Calculated properties

Within HSEsol, Sn substituting for Zn (site 1 of 2) in MgZn2S3 (P3m1) (under +1% of biaxial strain in the (0001) plane ({111} on the underlying cubic axes), 1 in 8) is found to have a theoretical widest gap near the Fermi level of 1.885 eV and a theoretical gap between filled and empty levels of 1.885 eV.